- Hf2NbC2N [I4mm, tetragonal]: DFT (PBEsol) ρ(300 K) 21.3 uOhm cm
- K2SiH6 [P-3m1]: rMS-RPBEl hole conductivity effective mass (directional harmonic mean) 1.322 m₀
- NiZnGaAl [F-43m, cubic]: HSE06 hybrid DFT (remark: doubtful: it includes the strain energy of another functional's geometry) formation energy per atom -0.08 eV/atom
- TaGeP [P4/nmm, tetragonal]: DFT-LDA density of states N(E) averaged over approximately E_F ± 0.2 eV 0.248 states/eV per atom
- P4S5 [P21]: optB86b-vdW theoretical VBM–CBM gap 2.24 eV
- La2Ti4CoIr3 [Amm2, orthorhombic]: PET-OMat-S (machine-learned potential) polycrystalline transverse sound velocity 1.726 km/s, Debye temperature from elastic wave velocities 215.2 K
- YMn2Ga2C [P4/mmm, tetragonal]: HISS softest optical mode frequency at q = 0 (negative if unstable) 130.3 cm^-1
- Na3TaO4 [C2/m]: SevenNet-l3i5 (machine-learned potential) bulk modulus 79 GPa